Crystal & Symmetry & Case & Functional & Result \\
\hline
Cu3Au-type Ni3Pt & - & Ga replacing Pt, on 1 of 8 sublattice sites & GGA-PBEsol & substitution energy E_sub -0.9 eV \\
AuAsSe & Pca21, No. 29 & - & HSE06+D3 & theoretical density 8.356 g/cc; ⟨dNN⟩ 2.423 angstrom; lattice parameter a 5.906 angstrom; b lattice parameter 5.816 angstrom; mean interatomic distance between selenium and its 3 nearest neighbouring atoms 2.485 angstrom \\